Calculated properties

At the r2SCAN+rVV10//rev-vdW-DF2 level, the elementary step Rh(acac)(CO)2* → Rh(CH3C(O)CHC(CH2)O)(CO)2* + H* on Zn-precovered Rh(111) (15.9 Zn/nm²) (1.57 nm² cell, acac: acetylacetonate) (remark: the same calculation in rev-vdW-DF2 missed its lab check on clean surfaces' barriers; the slab's lower magnetic state isn't used) shows an Ea from the adsorbed reactant of 1.24 eV and an apparent activation energy relative to the gas-phase reactant of 0.10 eV.

According to optB88-vdW//rev-vdW-DF2, the reaction IrF6* → IrF5* + F* on Ir(100) (remark: the same calculation in rev-vdW-DF2 missed its lab check) has an Ea from the adsorbed reactant of 0.07 eV and an apparent activation energy relative to the gas-phase reactant of -2.51 eV.

At the optB88-vdW//rev-vdW-DF2 level, RuCl4* → RuCl3* + Cl* on Ru(0001) already carrying 11.8 × 10¹⁴ H adatoms/cm² (lateral cell area: 1.02 nm²) (remark: the same calculation in rev-vdW-DF2 missed its lab check on clean surfaces' barriers) shows an Ea from the adsorbed reactant of 0.27 eV, an apparent activation energy relative to the gas-phase reactant of -3.65 eV and a TS energy shift, covered minus clean surface, gas-referenced of 2.12 eV.